## sample 3 of Si0.5Ge0.5 contacted by amorphous Ti0.62(Si,Ge)0.38 with the Si atom at site 1 of plane 4 (adjacent to 2 Ge and 2 Si) replaced by C
r²SCAN (VASP, relaxed) results
impurity segregation energy from the bulk: 0.156 eV
ΔΦBn: -0.076 eV
dopant-induced volume change ΔV: -14.7 Å3

## B for Si in plane 3 (site 1, with 2 Ge and 2 Si as neighbours) at a contact of amorphous Ti0.62(Si,Ge)0.38 on Si0.5Ge0.5, sample 1
PET-MAD (a learned potential, unrelaxed) results
impurity segregation energy from the bulk: 0.0718 eV

## wide model 6 of the a-Ti0.50Si0.50/Si interface with Sb_Si in plane 4 (site 6, 4 Si in the first shell)
HSE06 + SOC results
impurity segregation energy from the bulk: -0.592 eV
ΔΦBn: -0.428 eV

## As-on-Si substitution with 1 Ti and 3 Si neighbours in the film of the a-Ti0.50Si0.50-on-Si contact (site 1, sample 4)
r²SCAN (VASP, relaxed, k points: 4) results
impurity segregation energy from the bulk: -0.821 eV
ΔΦBn: 0.0116 eV
dopant-induced volume change ΔV: 1.84 Å3

## substitutional B on Si site 4 of plane 3, with 4 Si nearest neighbors, in sample 14 of an amorphous Ti0.50Si0.50 contact to Si
r²SCAN (VASP, relaxed, force limit: 0.01, k points: 4) results
impurity segregation energy from the bulk: -0.509 eV
ΔΦBn: 0.299 eV
dopant-induced volume change ΔV: -10.1 Å3

## Al_Si at the a-Ti0.62Si0.38/Si contact (sample 2, plane 1, site 2, neighbours: 3 Ti, 4 Si)
HSE06 + SOC results
impurity segregation energy from the bulk: -1.94 eV
ΔΦBn: 0.163 eV

## S substituting for Ge in plane 4 (site 3, 1 Ge and 3 Si neighbors) at the a-Ti0.50(Si,Ge)0.50/Si0.5Ge0.5 interface, sample 2
PET-MAD (a learned potential, unrelaxed) results
impurity segregation energy from the bulk: -0.223 eV

## Ga in a void of the film (site 1, with 4 Ge and 1 Si as neighbours) at a contact of amorphous Ti0.33(Si,Ge)0.67 on Si0.5Ge0.5, sample 1
r²SCAN (VASP, relaxed) results
impurity segregation energy from the bulk: 0.0168 eV
ΔΦBn: 0.00538 eV
dopant-induced volume change ΔV: 1.92 Å3

## sample 2 of Si0.5Ge0.5 contacted by amorphous Ti0.50(Si,Ge)0.50 with the Si atom at site 2 of plane 4 (adjacent to 3 Ge and 1 Si) replaced by Sb
PET-MAD (a learned potential, unrelaxed) results
impurity segregation energy from the bulk: -0.0279 eV

## In for Si in plane 2 (site 4, with 4 Si as neighbours) at a contact of amorphous Ti0.33Si0.67 on Si, sample 3
r²SCAN (VASP, relaxed, force limit: 0.01, spin orbit: False) results
impurity segregation energy from the bulk: -1.05 eV
ΔΦBn: 0.310 eV
dopant-induced volume change ΔV: 4.15 Å3

## B-on-Ge substitution with 5 Ti and 2 Ge neighbours in the film of the a-Ti0.50Ge0.50-on-Ge contact (site 8, sample 1)
r²SCAN (VASP, relaxed) results
impurity segregation energy from the bulk: -0.499 eV
ΔΦBn: -0.0592 eV
dopant-induced volume change ΔV: -7.82 Å3

## substitutional Ga on Si site 1 of plane 5, with 4 Si nearest neighbors, in sample 1 of an amorphous Ti0.50Si0.50 contact to Si
PET-MAD (a learned potential, unrelaxed) results
impurity segregation energy from the bulk: -0.0359 eV